Calculated properties

monolayer BiOI in contact with Ir(111) was studied in r2SCAN+rVV10, where its work of adhesion W_adh for rigid separation equals 0.541 J/m2, its interface distance d equals 2.83 angstrom, its contact work function equals 5.63 eV and its vacuum level change (sheet-covered minus bare surface) equals -1.14 eV. Ta3Ru on amorphous Al2O3 was studied in r2SCAN with HSE06 band edges (remark: a learned potential made the glass; doubtful), where its EF − Ev at the interface equals 4.47 eV. Within r2SCAN+rVV10 with HSE06 band edges, R-3m CuInO2(01-12) on P42/mnm MgH2(110) is found to have a VBM of CuInO2 relative to MgH2 of 1.30 eV and a CBM of CuInO2 relative to MgH2 of -1.89 eV. Fm-3m PbTe(100) on Fm-3m PbS(100) was studied in r2SCAN+rVV10 with HSE06 band edges, where its VBM of PbTe relative to PbS equals -0.192 eV and its CBM of PbTe relative to PbS equals -0.251 eV. In experiments on the interface of PbS with PbTe, the valence band offset is 0.32 eV (PbS's edge is the higher, film, superlattice, derived from fitted carrier densities, magnetic-field-dependent Hall effect). Within r2SCAN+rVV10 with HSE06 band edges, the ThCl4(100)/Rb2S(110) heterojunction is found to have a VBM of ThCl4 relative to Rb2S of -4.04 eV and a CBM of ThCl4 relative to Rb2S of -1.92 eV. Cmc21 Si2N2O(110) on R-3m CdCN2(01-12) was studied in r2SCAN+rVV10 with HSE06 band edges, where its VBM of Si2N2O relative to CdCN2 equals -0.548 eV and its CBM of Si2N2O relative to CdCN2 equals 2.51 eV. Within r2SCAN+rVV10, BAs(110) on GaP(110) is found to have a work of interfacial separation of 1.33 J/m2, a smallest cross-interface atomic separation of 1.97 angstrom and an interfacial dipole of 0.412 eV. Within r2SCAN+rVV10 with HSE06 band edges, the CsCuO(100)/BaHCl(001) heterojunction is found to have a VBM of CsCuO relative to BaHCl of 1.35 eV and a CBM of CsCuO relative to BaHCl of -0.899 eV. Within r2SCAN+rVV10 with HSE06 band edges, Ia-3d Y3Al5O12(100) on I-42d CuAlTe2(001) is found to have a VBM of Y3Al5O12 relative to CuAlTe2 of -2.31 eV and a CBM of Y3Al5O12 relative to CuAlTe2 of 1.83 eV. orthorhombic Fe3B [Pnma] was studied in r²SCAN, where its heat of formation equals -0.2 eV/atom. Within r2SCAN+rVV10, I41/amd Mg2NF(001) on I-43m Li3NbO4(100) is found to have a work of interfacial separation of 1.70 J/m2, a smallest cross-interface atomic separation of 2.02 angstrom and an interfacial dipole of -0.231 eV. Within r2SCAN+rVV10, LuNbO4(010) on NaN3(01-12) is found to have a work of interfacial separation of 0.660 J/m2, a smallest cross-interface atomic separation of 2.27 angstrom and an interfacial dipole of 1.44 eV. Ti5Si3(0001) on fcc Co(111) was studied in r2SCAN+rVV10, where its work of interfacial separation equals 4.29 J/m2, its smallest cross-interface atomic separation equals 2.27 angstrom and its junction contact potential equals -0.778 eV. tetragonal AlF3 [#129] was studied in r²SCAN, where its heat of formation equals -3.8 eV/atom. As measured, AlF3 (hexagonal, R-3c) has a formation enthalpy of -1510.4 kJ/mol (298 K). Within r2SCAN+rVV10, KHoS2(10-14) on Ge(110) is found to have a work of interfacial separation of 0.592 J/m2, a smallest cross-interface atomic separation of 2.45 angstrom and an interfacial dipole of -1.45 eV. Within r2SCAN+rVV10, ZnO(10-10) on Na2HgO2(001) is found to have a work of interfacial separation of 0.840 J/m2, a smallest cross-interface atomic separation of 2.07 angstrom and an interfacial dipole of 2.60 eV.